DFT results

With vdW-DF2, we obtain for BCl₃ on an otherwise clean Pt(111) surface (adsorbed without dissociation, 0.94/nm²) a min. d(B–Pt), adsorbate B to surface Pt of 2.15 angstrom.

With rev-vdW-DF2, we obtain for BN adspecies on the Si-terminated (011) surface of PtSi (cell axes b < a < c) a minimum bond length from adsorbed-species boron to surface platinum of 2.06 angstrom, a minimum bond length from adsorbed-species boron to surface silicon of 2.45 angstrom, a minimum bond length from adsorbed-species nitrogen to surface silicon of 1.72 angstrom and an intra-adsorbate B–N bond length of 1.33 angstrom.